(101)-oriented alpha-cristobalite SiO2 with 4.9 Q3 Si-OH surface sites per nm², band of the Si-O stretch of OH bonded to Mo and Si (mixed with the bend of OH bonded to Si; motion of the slab's own bonds; 2 modes per cell) at the reacting site after the step Mo(CO)6 → Mo(CO)5* + CO, computational cell 1.6 nm² in area by rev-vdW-DF2 (remark: not checked against measurements; the product may have lower forms) → infrared intensity (per cell, field normal to the surface) 130 km/mol
hydroxylated monoclinic HfO2(-111), with 2.3 terminal OH and 2.3 bridging OH per nm², band of the O-H stretch of OH bonded to two Hf (one mode per cell) at the reacting site after the step O-H* + O-MoO2Cl* → (O)2MoO2* + HCl (earlier: MoO2Cl2 binds at O-H and loses Cl as HCl), 1.3 nm² cell by DFT-PBEsol (remark: not checked against measurements; other bonds also changed, which the equation doesn't show; the product may have lower forms) → infrared intensity (per cell, field normal to the surface) 34 km/mol